Calculated properties

[WC] rock salt lead selenide, (001)-oriented surface, d_slab = 18.5 Å: ionization energy = 4.5 eV
[PBEsol] rhombohedral ordered Sc0.5In0.5N (R-3m, rhombohedral), (11-20)-oriented surface, d_slab = 8.1 Å: ionization energy = 4.0 eV
[LDA] rhombohedral Sb2Se2Te (R3m, rhombohedral), 2D sheet, number of layers: 1 (remark: doubtful): ionization energy = 5.6 eV
[PBE] InGa2Al2As5 (Cm), (010) surface, 4.1 Å film: ionization energy = 5.4 eV
[PBE] monoclinic SnSi2 (C2/m, monoclinic), (100)-oriented surface, H-capped slab of thickness 12.3 Å: ionization energy = 4.5 eV
[PBEsol] ordered W0.5Mo0.5S2, 2D sheet: ionization energy = 5.9 eV
[r2SCAN+D3(BJ)] monoclinic ZnSn2O3 (P2_1/m, monoclinic), 2D sheet, number of layers: 2: ionization energy = 5.1 eV
[PBE] Zn3O2S (Imm2), (100) surface, 5.2 Å film: ionization energy = 6.0 eV